Computed values

| Crystal | Space group | System | Method | Remark | Computed HOMO-LUMO energy gap ΔEHL [eV] |
|---|---|---|---|---|---|
| Be3Cd2Zn2Te7 | R3m | As substituting for Te (site 1 of 7), 14.3% As | PBE+U | - | 0.000 |
| ZnGeN₂ | R3m, #160 | -0.8% biaxial strain in the (0001) plane, indexed on the ordered cell | PBE+D3 | - | 0.000 |
| InGaAs2 | P3m1 | Zn substituting for In (site 1 of 2), 1 in 8 | GGA-PBEsol | - | 0.000 |
| GeSi₃ | C2, #5 | neutral F at an interstitial site, simulation box of 24 atoms | LDA | - | 0.000 |
| Zr₂S₃Se | P3m1, #156 | As dopant on a S site (site 1 of 3), 16.7% As-doped | r²SCAN | - | 0.000 |
| In3P2As | P3m1 | Zn substituting for In (next to 3 As and 1 P), 1 in 12 | GGA-PBE | - | 0.000 |
| rock-salt CdO | - | P dopant on an O site, 1 of 16 replaced | LDA | doubtful: the moment doesn't fit the electron count, so bands are partly filled on this k-mesh | 0.000 |
| beta-MoSi₂ | - | Zr dopant on a Mo site, 1 of 9 replaced | PBE+rVV10L | - | 0.000 |
| TaAs | I4₁md, #109 | - | GGA-PBE | - | 0.030 |
| HgTe | F-43m | Cu substituting for Hg, 1 in 16 | r²SCAN | - | 0.000 |
| Co₄GeSi₃ | R3, #146 | Ni dopant on a Co site (next to 6 Co, 1 Ge and 6 Si), 25% Ni-doped | SCAN | - | 0.000 |
| InGa₃Se₄ | P3m1, #156 | Pb dopant on a Ga site (site 2 of 3), 1 of 12 replaced | PBE+D3(BJ) | doubtful: the moment doesn't fit the electron count, so bands are partly filled on this k-mesh | 0.000 |